DFT results

Task: estimate the GGA-PBEsol result for InRhIrTi [I-4m2, tetragonal].
Answer: incompressibility 216 GPa

Task: estimate the GGA-PBEsol result for AgPdY2 [P4/mmm, tetragonal] (+1% biaxial strain in the (110) plane) (remark: doubtful).
Answer: mean Fermi velocity ⟨vF⟩ 4.665 10⁵ m/s

Task: estimate the r²SCAN result for CaAuCsTe2 [Cmme, orthorhombic].
Answer: ΔEf -1.18 eV/atom

Q: What does rVV10 give for ordered Sn0.25Ge0.75S2 [C2/m, monoclinic]?
A: The V/N is 21.2 Å³/atom.

Q: What does GGA-PBEsol give for BaO4IBr [Aea2, orthorhombic]?
A: The orientationally averaged effective hole mass (harmonic average) is 1.338 mₑ and the ω_max(Γ) of the simulation cell is 729.6 cm^-1.

Task: estimate the r²SCAN result for CoLi4 [I4/m, tetragonal].
Answer: near-Fermi-level density of states (DOS, window half-width ≈ 0.2 eV) 0.404 states/eV per atom, spin polarization ratio near the Fermi energy -17.55 % and largest local magnetic moment (spin contribution) 1.963 μB

Q: What does GGA-PBEsol give for Sn8Cu2AuIn [I4/mmm, tetragonal]?
A: The V/N is 24.5 Å³/atom.

Q: What does GGA-PBEsol give for MoYN3 [Ama2, orthorhombic] (+1.5% biaxial strain in the (010) plane, other dimensions held) (remark: doubtful)?
A: The ε(0) is 29.9.

Task: estimate the GGA-PBEsol result for Al5Ru3 [Amm2, orthorhombic].
Answer: V/N 14.1 Å³/atom

Task: estimate the GGA-PBEsol result for ordered Na1.5Li0.5O [P-4m2, tetragonal].
Answer: ΔEf -1.32 eV/atom

Q: What does PBEsol+D4 give for ZnNa2SiSe4 [I-42m, tetragonal]?
A: The minimum optical phonon frequency ω_min at the Γ point (imaginary modes negative) is 75.40 cm^-1, the mean clamped-ion dielectric constant is 6.621, the polarization-averaged long-wavelength refractive index is 2.573 and the birefringence Δn (ne − no) is 0.347.

Task: estimate the HISS result for AlIn3N3Sb [P3m1, trigonal].
Answer: calculated energy gap 0.00 eV